PBEsol on HSE06 geometries gives a complex of a magnesium-for-aluminum substitution and a sulfur-for-nitrogen substitution in aluminium nitride (AlN) (charge +1, spin 1/2, about Cs symmetry, nucleus: Al with 4 N at 1.86 to 1.96 Å, 1.96 Å from the atom with the most spin) (remark: the isotropic part lacks core polarization) an isotropic hyperfine parameter a for ²⁷Al of -16.8 MHz and a ²⁷Al anisotropic hyperfine constant b (A∥ = a + 2b) of 1.60 MHz. DD-PBE0 on HSE06 geometries predicts that a complex of a hafnium-for-aluminum substitution and a hafnium-for-aluminum substitution in α-aluminum(III) oxide (charge -1, spin 1/2, about Ci symmetry, nucleus: Al with 6 O at 1.74 to 2.05 Å, 3.34 Å from the atom with the most spin, mean of 2 alike) (remark: the isotropic part lacks core polarization) has an isotropic hyperfine parameter a for ²⁷Al of 20.2 MHz and a ²⁷Al anisotropic hyperfine constant b (A∥ = a + 2b) of 1.15 MHz.